DFT results

Q: What does PBE0-D3(BJ)/SMD//B3LYP-D4 give for wet-chemical Ge-H bond oxidation by aqueous H2O2 in a Ge(SiH3)2(OH)-H cluster representing SiGe (explicit solvation by 3 further H2O, 1 mol/L etchant, a pathway other than the lowest identified, oxidation proceeding in one step) (remark: this method missed its lab check; ωB97M-V's barriers for Ge and SiGe are far above those from measured etch rates)?
A: The Gibbs energy of activation at 25 °C taken as the largest increase from the reactants or any preceding minimum is 119.6 kJ mol⁻¹.

Q: What does r2SCAN give for the scandium-fluorine pair (Sc_{Ga}–F_{N}) in α-gallium(III) nitride (total magnetic moment 1 μB for q = +1 and 0 μB for q = 0) (remark: one charge is never the lowest (negative U); it has rearranged away from the named sites; this method missed its lab check)?
A: The E(+1/0) - E_VBM is 1.86 eV and the E_CBM - E(+1/0) is 0.51 eV.

Task: estimate the r²SCAN+rVV10 on r²SCAN geometries result for interstitial Ag in amorphous Ga2O3 (averaged over the lowest-energy site in each cell) (remark: not checked against measurements; a learned potential made the glass).
Answer: E(+2/+1) - E_VBM 0.34 eV

Q: What does LDA give for halite-structure MgO with 4 Y and 2 vacancies on the Mg sublattice per 16 formula units (0 K clamped monodomain response, lowest-energy atomic arrangement found, zero-stress geometry in C2, axes apc ≤ bpc ≤ cpc) (remark: the same calculation in r2SCAN+rVV10 missed its lab check; r2SCAN+rVV10 misses the rise in permittivity seen in real (Be,Mg)O films)?
A: The mean zero-frequency dielectric permittivity ε(0) is 22.1, the total (electronic + ionic) dielectric constant along a is 11.1, the static permittivity εb is 27.7 and the static dielectric constant along c is 27.7.